First-principles data

vdW-DF3-opt1 gives Ba₆SnGeO₂ [Fm-3m, no. 225] (remark: doubtful: the cell and its end members may not have kept one structure) an E_mix (ref. Ba₃SnO and Ba₃GeO, both Pm-3m) of 2.431 meV per atom.